scalar-relativistic CCSD(T) predicts that a neutral F atom interacting with a neutral Sn atom in vacuum (lowest electronic state found, spin-unrestricted) (remark: unlike r2SCAN's) has a net number of unpaired spins (1 Å apart) of 1.